Computed values

With DFT (r2SCAN), we obtain for FeCoPtNi in P4/mmm a density of states within about 0.4 eV of the Fermi level of 0.642 states/eV per atom, a spin polarisation near the Fermi level of -50.60 % and a largest spin moment on one atom of 3.193 μB. With DFT (r2SCAN), we obtain for a neutral Y vacancy (VY) in YAgMg in P31m (27-atom cell) a density of states within about 0.4 eV of the Fermi level of 0.762 states/eV per atom. With DFT-PBE, we obtain for HfZrCN in R3m a density of states within about 0.4 eV of the Fermi level of 0.249 states/eV per atom. With PBE+D3, we obtain for Pb incorporated on the Al sublattice (PbAl) in InAlTe3 in R-3 (1 in 6) a density of states within about 0.4 eV of the Fermi level of 0.190 states/eV per atom. With GFN1-xTB (tight binding), we obtain for a neutral H interstitial in TiPtSSe3 in P3m1 (24-atom cell) (remark: doubtful: it relaxed to a cell whose proportions differ from the given one's by over 8%) a density of states within about 0.4 eV of the Fermi level of 0.866 states/eV per atom. With PBE+D3, we obtain for Bi3Sb in Fm-3m (remark: doubtful) a density of states within about 0.4 eV of the Fermi level of 0.610 states/eV per atom. Calculations on Ta incorporated on the Nb sublattice (TaNb) in rock-salt NbC in Fm-3m (1 in 16) with BLYP yield a density of states within about 0.4 eV of the Fermi level of 0.377 states/eV per atom. With DFT (r2SCAN), we obtain for a neutral B vacancy in MoB4 in Immm (40-atom cell) a density of states within about 0.4 eV of the Fermi level of 0.182 states/eV per atom.